AgClO4Pb4, two-dimensional (2D) nanosheet, +1% biaxial strain in its plane by DFT-PBEsol -> ionization energy 5.72 eV
Co (space group Fd-3m) by DFT-PBEsol -> net moment 1.69 μB/atom; vs experimental value: Co (P63/mmc): saturation moment per atom 1.7 μB (bulk)
RuTe2 (ruthenium ditelluride) (space group Pa-3) by DFT-PBEsol -> density 9.127 g/cm³, mean distance to the nearest neighbour 2.638 Å, lattice constant a 6.377 Å, mean distance from the Te site to its 4 nearest neighbours 2.686 Å; vs experimental value: density 9.066 g/cm³ (pyrite), a = 6.373 Å (pyrite type (C2))
B2InN3 (space group Fmm2) by LAK -> hole mass (harmonic mean over directions) 1.092 m_e
SiO2 (space group Pna21), -1.5% uniaxial strain along [001] by DFT-PBE -> longest distance from O to its first shell of neighbours 1.626 Å, mean transverse strain 0.075 %
CSi6Sn (space group P-42m), +2.25% uniaxial strain along [001] by DFT (LDA) -> computed band gap 0.00 eV
BiLi6Sb (space group R-3m), +0.5% biaxial strain in the (0001) plane by DFT-PBE -> volume 18.6 Å³/atom
BiI6Sb, two-dimensional (2D) nanosheet, -2% uniaxial strain along a shortest lattice vector by DFT (r2SCAN) -> electron affinity 3.96 eV
δ-WN (space group P-6m2) by DFT (r2SCAN) -> energy of formation -0.16 eV/atom; vs experimental value: formation enthalpy -24.5 kJ/mol (δ, WC-type, 298 K)
YCrGe3 (space group P63/mmc), spins ferromagnetic by WC -> density of states within about 0.2 eV of the Fermi level 0.351 states/eV per atom, spin polarisation near the Fermi level -50.50 %, largest spin moment on one atom 1.383 μB
RuCo11 (space group Pmm2), -3% biaxial strain in the (001) plane, other dimensions held by DFT-PBE (remark: doubtful) -> energy relative to the unstrained cell 33.21 meV/atom
As4B2Ba3 (space group P2_12_12_1), -2% biaxial strain in the (010) plane by SevenNet-l3i5+D3(BJ) (machine-learned potential) -> energy relative to the unstrained cell 3.058 meV/atom, mean in-plane stress, positive in tension -0.726 GPa